Calculated properties

When a neutral indium vacancy in Zr$_4$InC$_2$Se (space group No. 187) (32-atom cell, from the pure elements) is calculated with LDA (remark: doubtful: it includes the strain energy of another functional's geometry), the formation energy is 3.03 eV. We ran r2SCAN on a neutral gallium vacancy in Ni$_4$Zn$_3$Ga (space group No. 51) (32-atom cell, from the pure elements) and found that its formation energy is 2.55 eV. We ran r2SCAN on a neutral Ag vacancy in RhAg2In (space group P4/mmm) (32-atom cell, from the pure elements) and found that its formation energy is 0.72 eV. We ran r²SCAN+rVV10 on a neutral zinc vacancy (site 4 of 6) in ordered ZnS$_{0.125}$Se$_{0.875}$ (space group No. 1) (32-atom cell, from the pure elements) and found that its formation energy is 3.67 eV. When a neutral phosphorus vacancy (next to 1 Al and 3 Ga) in ordered Ga$_{1.25}$Al$_{0.75}$NP (space group No. 160) (48-atom cell, from the pure elements) is calculated with TM (remark: doubtful: it includes the strain energy of another functional's geometry), the formation energy is 1.48 eV. We ran SevenNet-l3i5 (machine-learned potential) on the neutral oxygen self-interstitial in RuIrO$_4$ (space group No. 65) (24-atom cell, from the pure elements) and found that its formation energy is 2.28 eV. When neutral lithium at an interstitial site in Hf$_2$TiV$_2$Se$_{10}$ (space group No. 164) (45-atom cell, from the pure elements) is calculated with LDA (remark: doubtful: it includes the strain energy of another functional's geometry), the formation energy is -2.08 eV. When a neutral cadmium vacancy (site 2 of 2) in MgCd$_2$Zn$_3$O$_6$ (space group No. 6) (24-atom cell, from the pure elements) is calculated with HSE06 (remark: doubtful: it includes the strain energy of another functional's geometry), the formation energy is 5.27 eV. When a neutral platinum vacancy in Fr$_2$PtTe$_2$ (space group No. 71) (35-atom cell, from the pure elements) is calculated with MS-PBEl (remark: doubtful: it includes the strain energy of another functional's geometry), the formation energy is 1.92 eV. When a neutral N vacancy (site 6 of 7) in Ga2Al6N7P (space group P3m1) (48-atom cell, from the pure elements) is calculated with SG4 (remark: doubtful: it includes the strain energy of another functional's geometry), the formation energy is 4.92 eV. When a neutral fluorine vacancy (site 1 of 6) in CsSnGaF$_6$ (space group No. 1) (27-atom cell, from the pure elements) is calculated with HSE06 (remark: doubtful: it includes the strain energy of another functional's geometry), the formation energy is 5.35 eV. We ran TM on neutral hydrogen at an interstitial site in RuPt$_4$ (space group No. 87) (30-atom cell, Pt-rich) (remark: doubtful: it includes the strain energy of another functional's geometry) and found that its formation energy is 0.54 eV.